Calculated properties

r2SCAN+rVV10 run on O-terminated TiN(111) (a complete O layer on the sites of the next N layer, H on a third of the O) carrying the product of O-H* + MoO2Br2 → O-MoO2Br* + HBr, reaction MoO2Br* + H2 → MoHOBr(OH)*, cell footprint 0.93 nm² (remark: other bonds change too; the reference surface relaxed to a lower form) finished: H-O distance at the transition state (a bond that the reaction forms) = 1.30 Å, Mo-H distance at the transition state (a bond that the reaction forms) = 1.88 Å, H-H distance at the transition state (a bond that the reaction breaks) = 0.98 Å, lower bound on the transition state's imaginary frequency = 1276 cm-1, zero-point correction to the transition-state energy (relative to the separated reactants) = 0.09 eV
transition-state theory on rev-vdW-DF2//r2SCAN+rVV10 run on bare rhodium(111), bis(ethylcyclopentadienyl)ruthenium adsorbed on a full inhibitor layer of aniline (bound by aniline → C6H6N* + ½ H2; 3.0 per nm²), less one molecule per cell,, cell footprint 0.99 nm² (remark: not checked against measurements; its electronic state is in doubt; r2SCAN+rVV10's magnetism here may be an artefact; with estimated vibrations) finished: Arrhenius activation energy of molecular desorption (250 °C) = 0.83 eV, log10 of the rate constant of molecular desorption in s⁻¹ (150 °C) = 8.3, log10 of the rate constant of molecular desorption in s⁻¹ (250 °C) = 10.3, log10 of the rate constant of molecular desorption in s⁻¹ (350 °C) = 11.5
transition-state theory on optB88-vdW//r2SCAN+rVV10 run on bare copper(111), reaction RuO4 → RuO3* + O* at a full inhibitor layer of butyltrihydroxysilane (bound by Si(nBu)(OH)3 → SiC4H11O3* + ½ H2; 5.4 per nm²), less one molecule per cell,, in-plane cell area 1.48 nm², pressure of the gas 10 Pa (remark: not checked against measurements; from a constrained structure, not a true saddle; the inhibitors move aside, over an unknown barrier; the rate leaves out the wait in a deeper state, so may be far too fast; the reference layer relaxed to a lower form; the top may be a constrained point on the way into the layer; with estimated vibrations) finished: log10 of the rate constant of the reaction from the adsorbed state in s⁻¹ (250 °C) = 4.3
transition-state theory on r2SCAN+rVV10 run on bare tungsten(110), bis(tert-butylimido)bis(dimethylamido)molybdenum adsorbed on a full inhibitor layer of aniline (bound by aniline → C6H6N* + ½ H2; 2.7 per nm²), cell footprint 1.48 nm² (remark: not checked against measurements; with estimated vibrations) finished: Arrhenius activation energy of molecular desorption (250 °C) = 0.96 eV, log10 of the prefactor of molecular desorption in s⁻¹ (250 °C) = 19.7, log10 of the rate constant of molecular desorption in s⁻¹ (150 °C) = 8.2, log10 of the rate constant of molecular desorption in s⁻¹ (250 °C) = 10.4, log10 of the rate constant of molecular desorption in s⁻¹ (350 °C) = 11.9
r2SCAN+rVV10 run on F-terminated amorphous HfO2 (6.7 F nm⁻²), reaction MoO2Cl2 → MoO2Cl* + Cl*, cell footprint 1.19 nm² (remark: not checked against measurements; one patch of a glass that a learned potential made; the slab has a lower form) finished: reaction energy (from the separated reactants to the adsorbed products) = -1.66 eV
transition-state theory on r2SCAN+rVV10 run on amorphous SiO2 with 4.1 OH per nm², bis(N,N'-diisopropylacetamidinato)manganese adsorbed on a full inhibitor layer of (dimethylamino)trimethylsilane (bound by SiMe3(NMe2) + H* → SiC3H9* + C2H7N; 2.8 per nm²), 1.45 nm² cell (remark: not checked against measurements; one patch of a glass that a learned potential made; the slab has a lower form; with estimated vibrations) finished: Arrhenius activation energy of molecular desorption (250 °C) = 0.75 eV, log10 of the prefactor of molecular desorption in s⁻¹ (250 °C) = 20.0, log10 of the rate constant of molecular desorption in s⁻¹ (150 °C) = 11.1, log10 of the rate constant of molecular desorption in s⁻¹ (250 °C) = 12.8
HSE06-D3(BJ)//r2SCAN+rVV10 run on hydroxylated w-ZnO(0001) with 5.6 bridging OH nm⁻², reaction O-H* + HfCl4 → O-HfCl3* + HCl at a full inhibitor layer of (dimethylamino)trimethylsilane (bound by SiMe3(NMe2) + H* → SiC3H9* + C2H7N; 2.8 per nm²), cell footprint 1.44 nm² (remark: not checked against measurements; a surface atom is drawn up, over an unknown barrier; from a constrained structure, not a true saddle; other bonds change too; the polar slab has an unscreened field; the top may be a constrained point on the way into the layer) finished: transition-state energy (relative to the separated reactants) = 0.09 eV, shift of the transition-state energy by the inhibitor (inhibited less uninhibited surface, each at its best site) = 3.22 eV
r2SCAN+rVV10 run on a-Si3N4 (F: 4.3 nm⁻², NH: 4.3 nm⁻²), tricarbonyl(2,3-dimethylbutadiene)ruthenium adsorbed, cell footprint 1.16 nm² (remark: not checked against measurements; one patch of a glass that a learned potential made; the slab has a lower form) finished: molecular adsorption energy (negative if bound) = -0.80 eV
transition-state theory on r2SCAN+rVV10 run on wurtzite CoO(0001) with 5.7 bridging OH per nm² (a model of native cobalt oxide), reaction O-H* + HfCp(NMe2)3 → O-Hf(NMe2)3* + CpH (HfCp(NMe2)3 = (cyclopentadienyl)tris(dimethylamido)hafnium), in-plane cell area 1.40 nm², pressure of the gas 10 Pa (remark: this method missed its lab check on sticking probabilities; a higher saddle may lie on the way; a lower path may exist; includes a rearrangement of the surface; with estimated vibrations) finished: log10 of the net rate per site in s⁻¹, ignoring competing reactions (150 °C) = 0.7, log10 of the net rate per site in s⁻¹, ignoring competing reactions (250 °C) = 0.8, log10 of the net rate per site in s⁻¹, ignoring competing reactions (350 °C) = -0.4, log10 of the net rate per site in s⁻¹, ignoring competing reactions (450 °C) = -1.2
HSE06-D3(BJ)//r2SCAN+rVV10 run on amorphous Al2O3 with 7.2 OH per nm², carrying the product of O-H* + MoCp2H2 → O-MoH2(C5H5)* + CpH, reaction MoH2(C5H5)* + H2 → MoH3* + CpH, 1.11 nm² cell (remark: not checked against measurements; a lower path may exist; a spin crossing wasn't calculated; one patch of a glass that a learned potential made; the slab has a lower form) finished: activation barrier (from the adsorbed state) = 1.48 eV, transition-state energy (relative to the separated reactants) = 1.36 eV
rev-vdW-DF2//r2SCAN+rVV10 run on (2×2)-O/Ru(0001) with 1/4 ML of O at hcp sites, reaction Ru(tmm)(CO)3 → C7H5O3Ru* + H* (by C-H scission, on the surface's metal atoms; Ru(tmm)(CO)3 = tricarbonyl(trimethylenemethane)ruthenium) at a full inhibitor layer of aniline (bound by aniline → C6H6N* + ½ H2; 4.0 per nm²), cell footprint 1.76 nm² (remark: not checked against measurements; an unconfirmed saddle; includes a rearrangement of the surface; the inhibitors move aside, over an unknown barrier) finished: transition-state energy (relative to the separated reactants) = 1.66 eV, activation barrier (from the adsorbed state) = 2.04 eV, shift of the transition-state energy by the inhibitor (inhibited less uninhibited surface, each at its best site) = 3.30 eV
transition-state theory on rev-vdW-DF2//r2SCAN+rVV10 run on bare molybdenum(110), MoCl5 adsorbed on a full inhibitor layer of butyltrihydroxysilane (bound by Si(nBu)(OH)3 → SiC4H11O3* + ½ H2; 5.2 per nm²), less one molecule per cell,, cell footprint 1.54 nm² (remark: not checked against measurements; each molecule is taken to wait as the bound ion; the adsorbed precursor is ionized, so this holds only at about one per cell; the reference layer relaxed to a lower form; with estimated vibrations) finished: Arrhenius activation energy of molecular desorption (400 °C) = 1.33 eV, log10 of the rate constant of molecular desorption in s⁻¹ (250 °C) = 4.0, log10 of the rate constant of molecular desorption in s⁻¹ (400 °C) = 6.9, log10 of the rate constant of molecular desorption in s⁻¹ (550 °C) = 8.7
transition-state theory on r2SCAN+rVV10 run on Si0.5Ge0.5(100)-(2×1), with one H on each dimer atom, reaction Ge-H* + MoO2Cl2 → Ge-Cl* + MoHO2Cl, 1.22 nm² cell, gas at 10 Pa (remark: this method missed its lab check on sticking probabilities; one random arrangement of the alloy) finished: Arrhenius activation energy of the reaction from the adsorbed state (250 °C) = 0.90 eV, log10 of the prefactor of the reaction from the adsorbed state in s⁻¹ (250 °C) = 12.3, log10 of the rate constant of the reaction from the adsorbed state in s⁻¹ (250 °C) = 3.6, log10 of the reverse rate constant in s⁻¹ (250 °C) = 10.1, log10 of the reaction probability per collision (250 °C) = -9.6
optB88-vdW//r2SCAN+rVV10 run on Si(100)-(2×1) with one Si–NH2 and one Si–H per dimer and all Si–NH2 sites along the same edge of the row, reaction N-H* + MoCl5 → N-MoCl4* + HCl at a full inhibitor layer of butanethiol (bound by BuSH + NH2* → C4H9S* + NH3; 3.4 per nm²), less one molecule per cell,, cell footprint 1.18 nm² (remark: not checked against measurements) finished: reaction energy (from the separated reactants to the adsorbed products) = -0.45 eV, reaction energy (from the separated reactants to the separated products) = -0.07 eV